At the G0W0@r2SCAN level, LiGeSbTe3 (P3m1, no. 156) shows a calculated band gap by G0W0 of 1.11 eV.
According to G0W0@r2SCAN, Mg4TiN4 (Cmcm, no. 63) has a calculated band gap by G0W0 of 3.47 eV.
According to G0W0@r2SCAN, CsGaS2-mC16 has a calculated band gap by G0W0 of 5.21 eV.
In the lab, CaTa2O6 (phase not stated) shows a band gap of 4.0 eV. According to G0W0@r2SCAN, cubic calcium metatantalate has a calculated band gap by G0W0 of 4.41 eV.
When SrGa2O4 (phase not stated) is measured, the optical gap is 4.7 eV (optical absorption). At the G0W0@r2SCAN level, strontium gallate (P6_322, no. 182) shows a calculated band gap by G0W0 of 5.27 eV.
At the G0W0@r2SCAN level, Ca3Ga3N5 (P-1, no. 2) shows a calculated band gap by G0W0 of 3.19 eV.
At the G0W0@r2SCAN level, YInSe3 (Cmc2_1, no. 36) shows a calculated band gap by G0W0 of 2.61 eV.
At the G0W0@r2SCAN level, CaGe2O5 (Cmce, no. 64) shows a calculated band gap by G0W0 of 5.18 eV.